cation-anion co-doped Hf0.5Zr0.5O2 (Al on 6.25% of metal sites, H on 3.12% of anion sites) in the antipolar orthorhombic Pbca phase, 0 GPa, Hf15Zr15Al2O62H2 quasirandom supercell, single configuration by r2SCAN+rVV10 (remark: not checked against measurements) -> shortest lattice parameter of the pseudocubic cell 4.994 Å, second-longest pseudocubic lattice parameter 5.028 Å, length of the longest pseudocubic cell edge 5.206 Å
barium-doped HfO2, antipolar orthorhombic phase (Pbca), 6.25% of cation sites doped, 3.12% of oxygen sites vacant as compensation, 0% biaxial strain relative to the polar phase's (001) plane, lowest-energy orientation for this phase, one Hf30Ba2O62 SQS cell by LDA (remark: not checked against measurements) -> shortest lattice parameter of the pseudocubic cell 4.973 Å, second-longest pseudocubic lattice parameter 5.050 Å, length of the longest pseudocubic cell edge 5.226 Å
antipolar Pbca phase of ZrO2 with uncompensated oxygen vacancies at 1.56% of the oxygen sites, clamping: polar-phase (111) plane at -2% biaxial strain, orientation: lowest in energy for this phase, cell: Zr32O63 by LDA (remark: not checked against measurements) -> shortest lattice parameter of the pseudocubic cell 4.958 Å, second-longest pseudocubic lattice parameter 4.982 Å, length of the longest pseudocubic cell edge 5.171 Å
Si:Hf0.75Zr0.25O2 in the antipolar Pbca phase, 6.25 cation% Si, 0 GPa, Hf23Zr7Si2O64 quasirandom supercell, single configuration by LDA (remark: not checked against measurements) -> shortest lattice parameter of the pseudocubic cell 4.942 Å, second-longest pseudocubic lattice parameter 5.002 Å, length of the longest pseudocubic cell edge 5.145 Å
titanium-doped HfO2 in the polar Pca2_1 phase, Ti on 12.5% of cation sites, 0% biaxial strain relative to the polar phase's (001) plane, lowest-energy orientation for this phase, one Hf28Ti4O64 SQS cell by PBEsol (remark: not checked against measurements) -> shortest lattice parameter of the pseudocubic cell 4.977 Å, second-longest pseudocubic lattice parameter 5.015 Å, length of the longest pseudocubic cell edge 5.208 Å
cation-anion co-doped m-HfO2 (P21/c), Al on 6.25% of cation sites, H on 3.12% of anion sites, 0 GPa, Hf30Al2O62H2 quasirandom supercell, single configuration by PBEsol (remark: not checked against measurements) -> shortest lattice parameter of the pseudocubic cell 5.098 Å, second-longest pseudocubic lattice parameter 5.140 Å, length of the longest pseudocubic cell edge 5.257 Å
antipolar Pbca phase of Hf0.5Zr0.5O2 with uncompensated oxygen vacancies at 3.12% of the oxygen sites, -2% biaxial strain relative to the polar phase's (001) plane, lowest-energy orientation for this phase, one Hf16Zr16O62 SQS cell by r2SCAN+rVV10 (remark: not checked against measurements) -> shortest lattice parameter of the pseudocubic cell 4.940 Å, second-longest pseudocubic lattice parameter 5.142 Å, length of the longest pseudocubic cell edge 5.239 Å
Al/Mo-codoped ZrO2 in the antipolar Pbca phase, 12.5 cation% Al and 6.25 cation% Mo, 0 GPa, Zr26Al4Mo2O64 quasirandom supercell, single configuration by PBEsol (remark: not checked against measurements) -> shortest lattice parameter of the pseudocubic cell 4.978 Å, second-longest pseudocubic lattice parameter 5.026 Å, length of the longest pseudocubic cell edge 5.195 Å
polar orthorhombic (Pca21) HfO2 with Ca on 6.25% of the cation sites and compensating vacancies on 3.12% of the O sites, clamped to the polar phase's (111) plane at +2% biaxial strain, in its own lowest orientation, one quasi-random Hf30Ca2O62 cell by PBEsol (remark: not checked against measurements) -> shortest lattice parameter of the pseudocubic cell 5.064 Å, second-longest pseudocubic lattice parameter 5.115 Å, length of the longest pseudocubic cell edge 5.274 Å
barium-doped ZrO2, antipolar orthorhombic phase (Pbca), 6.25% of cation sites doped, 3.12% of oxygen sites vacant as compensation, +2% biaxial strain relative to the polar phase's (111) plane, lowest-energy orientation for this phase, one Zr30Ba2O62 SQS cell by r2SCAN (remark: not checked against measurements) -> shortest lattice parameter of the pseudocubic cell 5.092 Å, second-longest pseudocubic lattice parameter 5.208 Å, length of the longest pseudocubic cell edge 5.364 Å
antipolar orthorhombic (Pbca) Hf0.5Zr0.5O2 with La on 6.25% of the cation sites and H on 3.12% of the anion sites, stress-free, one quasi-random Hf15Zr15La2O62H2 cell by r2SCAN (remark: not checked against measurements) -> shortest lattice parameter of the pseudocubic cell 5.059 Å, second-longest pseudocubic lattice parameter 5.117 Å, length of the longest pseudocubic cell edge 5.273 Å
antipolar orthorhombic (Pbca) ZrO2 with Ce on 12.5% of the cation sites, clamped to the polar phase's (111) plane at -2% biaxial strain, in its own lowest orientation, one quasi-random Zr28Ce4O64 cell by PBEsol (remark: not checked against measurements) -> shortest lattice parameter of the pseudocubic cell 5.055 Å, second-longest pseudocubic lattice parameter 5.100 Å, length of the longest pseudocubic cell edge 5.239 Å
polar orthorhombic (Pca21) Hf0.5Zr0.5O2 with Zn on 3.12% of the cation sites and compensating vacancies on 1.56% of the O sites, clamped to the polar phase's (001) plane at -2% biaxial strain, in its own lowest orientation, one quasi-random Zr16Hf15ZnO63 cell by PBEsol (remark: not checked against measurements) -> shortest lattice parameter of the pseudocubic cell 4.932 Å, second-longest pseudocubic lattice parameter 5.131 Å, length of the longest pseudocubic cell edge 5.258 Å
cation-codoped polar orthorhombic HfO2 containing La (6.25% of cation sites) and Nb (6.25% of cation sites), +2% biaxial strain relative to the polar phase's (001) plane, lowest-energy orientation for this phase, one Hf28La2Nb2O64 SQS cell by PBEsol (remark: not checked against measurements) -> shortest lattice parameter of the pseudocubic cell 4.996 Å, second-longest pseudocubic lattice parameter 5.158 Å, length of the longest pseudocubic cell edge 5.357 Å
antipolar orthorhombic (Pbca) ZrO2 with Y on 6.25% of the cation sites and Cl on 3.12% of the anion sites, stress-free, one quasi-random Zr30Y2O62Cl2 cell by PBEsol (remark: not checked against measurements) -> shortest lattice parameter of the pseudocubic cell 5.072 Å, second-longest pseudocubic lattice parameter 5.113 Å, length of the longest pseudocubic cell edge 5.290 Å
antipolar orthorhombic (Pbca) ZrO2 with S on 6.25% of the anion sites, stress-free, Zr32O60S4 cell by r2SCAN+rVV10 (remark: not checked against measurements) -> shortest lattice parameter of the pseudocubic cell 5.083 Å, second-longest pseudocubic lattice parameter 5.137 Å, length of the longest pseudocubic cell edge 5.341 Å
antipolar orthorhombic (Pbca) HfO2 with Y on 12.5% of the cation sites and Mo on 6.25% of the cation sites, stress-free, one quasi-random Hf26Y4Mo2O64 cell by r2SCAN+rVV10 (remark: not checked against measurements) -> shortest lattice parameter of the pseudocubic cell 5.027 Å, second-longest pseudocubic lattice parameter 5.077 Å, length of the longest pseudocubic cell edge 5.246 Å
Hf0.5Zr0.5O2:Mg (Pca2₁, 6.25% cation-site substitution, 3.12% of O sites vacant for charge balance), +2% biaxial strain relative to the polar phase's (001) plane, lowest-energy orientation for this phase, one Hf15Zr15Mg2O62 SQS cell by r2SCAN (remark: not checked against measurements) -> shortest lattice parameter of the pseudocubic cell 5.002 Å, second-longest pseudocubic lattice parameter 5.157 Å, length of the longest pseudocubic cell edge 5.341 Å
tetragonal (P42/nmc) ZrO2 with Ho on 12.5% of the cation sites and compensating vacancies on 3.12% of the O sites, stress-free, one quasi-random Zr28Ho4O62 cell by PBEsol (remark: not checked against measurements) -> shortest lattice parameter of the pseudocubic cell 5.111 Å, second-longest pseudocubic lattice parameter 5.113 Å, length of the longest pseudocubic cell edge 5.139 Å
nonpolar orthorhombic Pbcn polymorph of Hf0.5Zr0.5O2 at cation fractions of 6.25% Ba and 6.25% W, 0 GPa, Hf14Zr14Ba2W2O64 quasirandom supercell, single configuration by PBEsol (remark: not checked against measurements) -> shortest lattice parameter of the pseudocubic cell 5.008 Å, second-longest pseudocubic lattice parameter 5.164 Å, length of the longest pseudocubic cell edge 5.638 Å
antipolar orthorhombic (Pbca) Hf0.5Zr0.5O2 with Y on 12.5% of the cation sites and compensating vacancies on 3.12% of the O sites, clamped to the polar phase's (001) plane at -2% biaxial strain, in its own lowest orientation, one quasi-random Hf14Zr14Y4O62 cell by r2SCAN+rVV10 (remark: not checked against measurements) -> shortest lattice parameter of the pseudocubic cell 4.977 Å, second-longest pseudocubic lattice parameter 5.150 Å, length of the longest pseudocubic cell edge 5.287 Å
beryllium-doped Hf0.5Zr0.5O2, antipolar orthorhombic phase (Pbca), 3.12% of cation sites doped, 1.56% of oxygen sites vacant as compensation, +2% biaxial strain relative to the polar phase's (001) plane, lowest-energy orientation for this phase, one Zr16Hf15BeO63 SQS cell by r2SCAN+rVV10 (remark: not checked against measurements) -> shortest lattice parameter of the pseudocubic cell 4.936 Å, second-longest pseudocubic lattice parameter 5.139 Å, length of the longest pseudocubic cell edge 5.349 Å
antipolar orthorhombic (Pbca) Hf0.5Zr0.5O2 with Sr on 3.12% of the cation sites and compensating vacancies on 1.56% of the O sites, clamped to the polar phase's (001) plane at -2% biaxial strain, in its own lowest orientation, one quasi-random Zr16Hf15SrO63 cell by PBEsol (remark: not checked against measurements) -> shortest lattice parameter of the pseudocubic cell 4.939 Å, second-longest pseudocubic lattice parameter 5.148 Å, length of the longest pseudocubic cell edge 5.257 Å
(Y, V)-codoped t-Hf0.5Zr0.5O2 (P42/nmc) with dopants on 9.38% and 9.38% of cation sites, respectively, 0 GPa, Hf13Zr13Y3V3O64 quasirandom supercell, single configuration by LDA (remark: not checked against measurements) -> shortest lattice parameter of the pseudocubic cell 5.030 Å, second-longest pseudocubic lattice parameter 5.058 Å, length of the longest pseudocubic cell edge 5.116 Å
Al/P-codoped HfO2 in the antipolar Pbca phase, 6.25 cation% Al and 6.25 cation% P, 0 GPa, Hf28Al2P2O64 quasirandom supercell, single configuration by PBEsol (remark: not checked against measurements) -> shortest lattice parameter of the pseudocubic cell 4.998 Å, second-longest pseudocubic lattice parameter 5.055 Å, length of the longest pseudocubic cell edge 5.152 Å
erbium-doped HfO2, antipolar orthorhombic phase (Pbca), 6.25% of cation sites doped, 1.56% of oxygen sites vacant as compensation, -2% biaxial strain relative to the polar phase's (001) plane, lowest-energy orientation for this phase, one Hf30Er2O63 SQS cell by r2SCAN (remark: not checked against measurements) -> shortest lattice parameter of the pseudocubic cell 4.943 Å, second-longest pseudocubic lattice parameter 5.155 Å, length of the longest pseudocubic cell edge 5.259 Å